Simulation summary

(11-20) AgBiPI surface [R3m, #160], 8.1 Å thick layer
functional: PBEsol+D3(BJ)
calculated band gap: 0.72 eV